First-principles data

At the r2SCAN+U level, monoclinic copper titanium oxide (CuTi₂O₅) (space group C2/m, No. 12) shows a formation energy of -2.62 eV/atom.

At the HSE06 hybrid DFT level, rhombohedral barium strontium oxide (BaSrO₂) (space group R3̄m, No. 166) shows a calculated band gap of 4.00 eV.

According to r2SCAN meta-GGA, tetragonal UPt₅Cd₂ intermetallic (space group P4/mmm, No. 123) has a formation energy of -0.63 eV/atom.

At the r2SCAN meta-GGA level, TiTa8N (space group P4/nmm) shows a volume of 16.5 Å³/atom.

At the r2SCAN meta-GGA level, monoclinic Cr₂Zr₂SiO₁₂ (space group C2/c, No. 15) shows a magnetic moment of 0.00 μB/atom.

According to r2SCAN meta-GGA, the (110) surface of AlGeTaO6 (space group Pbcn) has a surface energy of 1.44 J/m2.

At the r2SCAN meta-GGA level, Ti4N5 (space group I4/m) shows a mean surface energy of the equilibrium shape of 1.33 J/m², a share of the equilibrium shape on its main form of face of 52 %, a flatness of the equilibrium shape of 1, an elongation of the equilibrium shape of 1.02, a sphericity of the equilibrium shape of 0.85 and a formation energy of a 5 nm particle of -1.606 eV per atom.

At the r2SCAN meta-GGA level, P2O5 (space group P321) shows a hole self-trapping energy of 1.06 eV and a depth of the self-trapped hole's level of 2.70 eV.

According to r2SCAN meta-GGA, trigonal MgBe₈C₃N₂ (space group P3̄m1, No. 164) has a magnetic moment of 0.00 μB/atom.

According to DFT-LDA, the (011̄4) surface of trigonal hafnium cadmium nitride (Hf₂Cd₂N) (space group P3̄m1, No. 164) has a surface energy of 1.59 J/m2.

At the r2SCAN meta-GGA level, orthorhombic Ta₃Si₂B₄ (space group Immm, No. 71) shows a volume of 10.8 Å³/atom.

According to r2SCAN+U, monoclinic La₂₄V₇BO₄₈ (space group Pm, No. 6) has a volume of 15.8 Å³/atom.

According to r2SCAN+rVV10, orthorhombic thulium indium telluride (Tm₂InTe) (space group Cmcm, No. 63) has a volume of 27.0 Å³/atom.

According to r2SCAN meta-GGA, ReIrSi2 (space group P21) has a volume of 13.7 Å³/atom.

At the r2SCAN meta-GGA level, orthorhombic SiN (space group Pnnm, No. 58) shows a volume of 12.5 Å³/atom.

According to r2SCAN meta-GGA, Ca3BiCuTi3O12 (space group P1) has a shear modulus of 89 GPa and a Young's modulus of 226 GPa.